Ti2Co (Cmcm) by r²SCAN => average Ti Bader charge 0.87 e, average Co Bader charge -1.73 e